According to DFT-PBEsol, ordered InP0.8Sb0.2 (Imm2) (-3.6% biaxial strain parallel to (100), zero out-of-plane strain) has a min. optical phonon freq. at Γ (imag. as negative) of 29.14 1/cm.